Computed values

Task: estimate the r2SCAN+D3(BJ) result for the V(Pt)[0] defect (site 2 of 3) in Pt4MgCa2Ge3 [C222] (30-atom supercell, referenced to the pure elements).
Answer: defect formation energy 1.38 eV

Task: estimate the r2SCAN result for Hf substituting for Sc in Sc3Pd2In4 [P3] (1 in 9).
Answer: DOS within ~0.4 eV of EF 0.399 states/eV per atom

Task: estimate the PBEsol result for Ca2Sr5 [C2/c].
Answer: volume per atom 48.8 Å^3/atom

Q: What does PBEsol give for the (10-11) surface of Ta6NbCo6 [R-3m] (8.4 Å film)?
A: The DOS within ~0.2 eV of EF is 1.300 states/eV per atom.

Q: What does PBEsol give for CoWGe [P-62m]?
A: The net spin moment is 0.25 μB per atom.

Q: What does SCAN give for Cd3LaMg2 [Amm2] (remark: doubtful: it includes the strain energy of another functional's geometry)?
A: The MgLa2–MgCd2 mixing energy (I4/mmm endmembers as reference) is -123.6 meV atom⁻¹.

Task: estimate the PET-MAD-S 1.6 (machine-learned potential) result for Ru4NbTi3 [P4/mmm].
Answer: formation energy from the elements -0.71 eV/atom

Q: What does r2SCAN give for Sb substituting for Nb in C15 NbCr2 [Fd-3m] (1 in 8)?
A: The ΔE_sub is 0.29 eV.

Q: What does r2SCAN-L give for Sn substituting for Mg in BaCa4Mg [P4/mmm] (1 in 4) (remark: doubtful: it includes the strain energy of another functional's geometry)?
A: The ΔE_sub is -1.52 eV.

Q: What does LDA give for a (1 0 0)-oriented Cu2Ni5Ti surface [I4/mmm] (t_film = 3.6 Å)?
A: The vacuum work function is 4.63 eV.

Q: What does r2SCAN give for a neutral Ru vacancy in NbRu2Fe [Fm-3m] (32-atom cell)?
A: The average nearest-neighbor outward relaxation at the defect site is -0.062 angstrom and the largest host-atom relaxation distance is 0.086 angstrom.

Q: What does r2SCAN give for the V(In)[0] defect (site 3 of 4) in Al3In4P5Sb2 [Cm] (42 atoms per supercell) (remark: doubtful: the moment doesn't fit the electron count, so bands are partly filled on this k-mesh)?
A: The total spin magnetic moment of the cell is 0.877 Bohr magnetons and the largest local spin magnetic moment μ_spin is 0.106 Bohr magnetons.

Q: What does MACE-MPA-0 (machine-learned potential) give for the Zr(Sc) defect in Ni2Sc [Fd-3m] (1 out of 8)?
A: The ΔE_sub is 0.20 eV.

Task: estimate the HSE06 result for Fe substituting for Te (site 1 of 5) in Ga7Te10 [R32] (1 in 20) (remark: doubtful: it includes the strain energy of another functional's geometry).
Answer: ΔE_sub 3.69 eV

Q: What does MS1 give for CrGeO4 [I41md]?
A: The DOS within ~0.4 eV of EF is 0.135 states/eV per atom, the DOS spin polarization near EF is 93.55 % and the largest local spin magnetic moment μ_spin is 2.087 Bohr magnetons.

Task: estimate the r2SCAN result for the V(N)[0] defect (site 1 of 2) in Sc5N4 [R-3m] (N-rich limit, 36-atom supercell).
Answer: defect formation energy 4.91 eV

Q: What does PBEsol give for the Sn(In) defect in InAu2Ca [P63/mmc] (1 out of 8)?
A: The DOS within ~0.4 eV of EF is 0.385 states/eV per atom.

Q: What does optB88-vdW give for ScIrGa2 [P21/m]?
A: The DOS within ~0.4 eV of EF is 0.569 states/eV per atom.

Task: estimate the rVV10 result for Sn2ZrS6 [P-31m].
Answer: Hill-averaged shear modulus GH 17.43 GPa, Young's modulus E in the Hill approximation 44.75 GPa, elastic stiffness coefficient c11 102.4 GPa, elastic stiffness coefficient c12 35.23 GPa and elastic stiffness coefficient c13 14.38 GPa

Q: What does N12 give for the V(Sb)[0] defect (site 1 of 6) in ordered In0.5Ga0.5Sb [Pm] (24-atom supercell, referenced to the pure elements)?
A: The defect formation energy is 2.23 eV.

Q: What does LDA give for the Ag(Ru) defect in IrRuSrSi2 [I-4m2] (1 out of 5)?
A: The DOS within ~0.4 eV of EF is 0.380 states/eV per atom.

Q: What does r2SCAN give for HfSb [P213]?
A: The volume per atom is 22.1 Å^3/atom.

Task: estimate the r2SCAN result for the Co(Ir) defect in NiIrV6 [Pm-3] (1 out of 4).
Answer: cell parameter a 4.682 angstrom, average distance from the dopant site to its 12 nearest neighbors 2.588 angstrom and relative variation of the volume per atom -1.168 %

Task: estimate the vdW-DF2 result for the V(Al)[0] defect (site 3 of 3) in Al5Co6Ti [Cmmm] (36-atom supercell, referenced to the pure elements) (remark: doubtful: it includes the strain energy of another functional's geometry).
Answer: defect formation energy 1.80 eV

Q: What does r2SCAN give for Ag3AsO3 [R3c]?
A: The cell parameter a is 8.066 angstrom, the c-axis length is 10.57 angstrom, the ρ is 7.471 g cm⁻³, the mean nearest-neighbour distance is 1.980 angstrom and the mean bond length at the As site for 3-fold coordination is 1.761 angstrom.

Task: estimate the HISS+SOC result for a (10-10)-oriented GaNiPtSc surface [P63mc] (t_film = 3.6 Å).
Answer: vacuum work function 3.78 eV

Q: What does PBEsol give for the Cu(In) defect in wolframite-type indium orthovanadate [P2/c] (1 out of 4) (remark: doubtful)?
A: The calculated widest gap in the density of states around EF is 0.918 eV.

Task: estimate the N12-SX result for the V(Ag)[0] defect in Cu2Ag [Fd-3m] (24 atoms per supercell).
Answer: DOS within ~0.4 eV of EF 0.256 states/eV per atom

Q: What does DD-RSH-CAM give for the V(Ca)[0] defect in dicalcium nitride hydride (Ca2NH) [R-3m] (28 atoms per supercell)?
A: The calculated HOMO-LUMO energy gap ΔEHL is 1.697 eV, the total spin magnetic moment of the cell is 2 Bohr magnetons and the largest local spin magnetic moment μ_spin is 0.638 Bohr magnetons.

Task: estimate the HSE06 result for a (1 0 0)-oriented NiCoIr2 surface [I-4m2] (t_film = 5.4 Å) (remark: doubtful).
Answer: vacuum work function 4.97 eV

Q: What does r2SCAN give for a (10-10) surface slab of SnPd2Sc (thickness t ≈ 12 Å (ordered-cell indices))?
A: The vacuum work function is 3.79 eV.

Task: estimate the r2SCAN result for a neutral F vacancy (3-fold site) in K3SiF7 [P4/mbm] (44-atom cell).
Answer: average nearest-neighbor outward relaxation at the defect site -0.111 angstrom and largest host-atom relaxation distance 0.111 angstrom